When a H interstitial defect neighboring a Zn substitutional on Ga in beta-Ga2O3 (space group C2/m) (charge 0, on the Ga site with 4 O at 1.84 to 1.87 Å, atom: Zn with 4 O at 1.87 to 2.05 Å, part of the defect) is calculated with r2SCAN ΔSCF (remark: such values missed their lab check, which had only other elements), the Zn 2p binding energy minus that of zinc substituting for gallium in charge state -1 is 0.80 eV, the initial-state contribution to the Zn 2p core-level shift relative to substitutional Zn on the Ga site in charge state -1 is 1.11 eV and the Zn 2p XPS shift due to final-state effects (referenced to zinc substituting for gallium in the -1 charge state) is -0.31 eV.
We ran r2SCAN+rVV10 on the reaction Si-O + NH3 → Si-NH2 + H-O of one molecule with one Si-O bond in porous carbon-doped oxide (SiCOH) with a methyl-to-silicon ratio of 2:3 (Si27C18O45H54 supercell) (at one 1.63 Å bond picked for a low product, with the attacked Si bonded to 3 O and 1 C, and the leaving O to 2 Si at an angle of 138° to the bond, at the transition state) (remark: the glass is a bond-switching model) and found that its net charge on the attacked Si by Bader partitioning is 3.13 e, its Bader effective charge of the departing O atom is -1.56 e, its Bader charge on the N atom of the molecule is -1.46 e and its transferred-H Bader charge is 0.57 e.